With r²SCAN+rVV10, we obtain for Ca4CoHf5Ti5TaO28 (P1) a net moment of 0.00 μB per atom.
With r2SCAN meta-GGA, we obtain for orthorhombic lanthanum gallate a net moment of 0.00 μB per atom.
Calculations on Gd2CuTiO6 (P-1) with r²SCAN+U yield a net moment of 0.00 μB per atom.
Calculations on TaMo2S6 (P63/mcm) with r2SCAN meta-GGA yield a net moment of 0.00 μB per atom.
Calculations on PdAu3S8 (P2/m) with vdW-DF-cx yield a net moment of 0.00 μB per atom.
Calculations on InGaP2 (Pmn21) with HSE06 hybrid DFT yield a net moment of 0.00 μB per atom.
With r2SCAN meta-GGA, we obtain for β-sodium azide a net moment of 0.00 μB per atom.
Calculations on Zn2Sn3O8 (C2/m) with r²SCANh yield a net moment of 0.00 μB per atom.